r²SCAN+SOC predicts that the CaSc2Pt3(101) surface (P4/mmm) (12.4 Å slab) (remark: doubtful) has an electronic density of states near the Fermi level (within about 0.2 eV) of 0.591 states/eV per atom.
MACE-MPA-0 (machine-learned potential) gives a neutral lanthanum-on-thallium antisite (site 1 of 2) in LaScTl2Se4 (P2/m) (32-atom supercell, elemental reference states) a defect formation energy of -1.8 eV.
DFT (LDA) predicts that Rb2ScAlF4Cl4 (I4/mmm) has an E_f of -3.0 eV/atom.
DFT-PBEsol gives phosphorus incorporated on the boron sublattice in Ta2FeB2 (P4/mbm) (1-in-12 replacement) (remark: doubtful) a cell spin magnetic moment of 10.56 μ_B.
DFT-PBEsol gives Y4SnC2Bi (P-6m2) a theoretical band gap of 0.0 eV.
DFT-PBEsol gives RhNiAl (Fmmm) a theoretical band gap of 0.0 eV.
PET-MAD-S 1.6 (machine-learned potential) predicts that RuBi2 (Pnnm) has a V/N of 24 Å^3/atom.
HISS+SOC predicts that the BaSn2O3(110) surface (C2/c) (10.0 Å slab) has a theoretical minimum direct band gap of 2.041 eV.